Computed values

When the gas-phase electron–SiHClI collision process yielding the SiHCl⁺ fragment ion, a neutral I atom and 2 free electrons is calculated with ωB97M-V//ωB97X-D3(BJ) (remark: not checked against measurements), the thermodynamic threshold energy at 0 K is 10.84 eV. We ran rev-vdW-DF2 on CH3C(O)NC/Co(0001) and found that its Bader charge on the adsorbate (net) is -0.79 e, its Δφ on adsorption at 0.85 nm² per adsorbate is -0.55 eV and its maximum harmonic vibrational wavenumber of the adsorbate is 3070 cm-1. When an O atom (neighbours Zn at 1.94 Å (which has 4 O), Zn at 2.07 Å (5 O), Zn at 2.15 Å (5 O), In at 2.19 Å (5 O); 2.54 Å from the defect) at interstitial H (charge 0; as H on metal; nearest metals Zn at 1.8 Å, Zn at 1.8 Å, Zn at 1.8 Å, In at 2.9 Å and Zn at 3.3 Å) in amorphous indium gallium zinc oxide with an atomic ratio of In:Ga:Zn = 5:1:6 is calculated with r²SCAN (remark: a learned potential made the glass; the structure isn't a minimum in HSE06; this form is never the stable one in HSE06), the spin-up minus spin-down s-electron count in the atomic PAW sphere is 0.004 electrons and the atomic p spin population (PAW sphere) is 0.114 electrons. We ran ωB97M-V/C-PCM//B3LYP-D4 on the aqueous cleavage of the Si-N bond of Si(NH2)3-NH2 (a cluster model of silicon nitride) by acid hydrolysis with H3O⁺ (3 further explicit waters, etchant at 1 mol/L, associative path) (remark: this method missed its lab check) and found that its reactant-complex free energy at 25 °C, referenced to the free reactants is -29.5 kJ/mol, its Gibbs free energy of the first transition state (Si-O bond formation) relative to the separated reactants at 25 °C is -6.3 kJ/mol, its ΔG for forming the first intermediate, an adduct, from the separate reactants at 25 °C is -17.6 kJ/mol, its Gibbs free energy of TS2 (3 H transfers) relative to the separated reactants at 25 °C is -5.2 kJ/mol, its Gibbs free energy of the second intermediate (adduct) relative to the separated reactants at 25 °C is -94.3 kJ/mol and its ΔG(separated reactants → Si-N cleavage TS3) at 25 °C is -59.2 kJ/mol. We ran RPBE on rescaled rev-vdW-DF2 geometries on Mo in place of one Ir atom 1.8 Å below the Ir(100) surface (remark: the same calculation in rev-vdW-DF2 missed its lab check on pure metals; the real surface reconstructs, unlike this one) and found that its E_f(Mo_Ir) with respect to solid Mo and Ir is -1.38 eV and its E_segr from a like site at 3.8 Å depth to this site (negative if exothermic) is -0.44 eV. When the reaction Rh(EtCp)(cod)(g) + 39/2 HCHO(g) → Rh(s) + 39/2 CO(g) + 15 CH4(g) (cod: 1,5-cyclooctadiene) is calculated with ωB97M-V with measured sublimation enthalpies (remark: this method missed its lab check), the reaction enthalpy ΔH at T = 298 K is -13.71 eV. When the reaction SiI3CH2CHCH2* → CH2CHCH2* + SiI3* on Ni-terminated δ-Ni2Si(100) (axes b < a < c) is calculated with harmonic transition-state theory on RPBE//rev-vdW-DF2 (remark: only an estimate, as no saddle converged), the log₁₀ of the forward rate constant k_f (s⁻¹) at 200 °C is 7.5, the log₁₀ of the forward rate constant k_f (s⁻¹) at 300 °C is 8.5, the log₁₀ of the forward rate constant k_f (s⁻¹) at 400 °C is 9.3, the log10 of the reverse rate constant in s⁻¹ at 300 °C, per site at unit coverages is -2.5 and the log10 of the reactive sticking coefficient at 300 °C is -5.1. When the gas-phase dissociation CH3CO → CMe + O (parent molecule: acetyl radical) is calculated with CCSD(T)//ωB97X-D3(BJ) (remark: not checked against measurements), the bond dissociation energy (BDE) at 0 K is 7.75 eV.